Calculated properties

Task: estimate the transition-state theory on ωB97M-V//r²SCAN+rVV10 result for bis(ethylcyclopentadienyl)ruthenium adsorbed on a full inhibitor layer of (dimethylamino)trimethylsilane (bound by SiMe3(NMe2) + H* → SiC3H9* + C2H7N; 3.1 per nm²) on monoclinic HfO2(-111) hydroxylated to 2.3 OH/nm² at terminal sites and 2.3 OH/nm² at bridging sites (1.31 nm² supercell, gas pressure 10 Pa) (remark: not checked against measurements; crowded by its periodic images; with estimated vibrations).
Answer: log10 of the fractional coverage of physisorbed or chemisorbed intact molecules in equilibrium with the gas at 250 °C, not counting reactions -7.8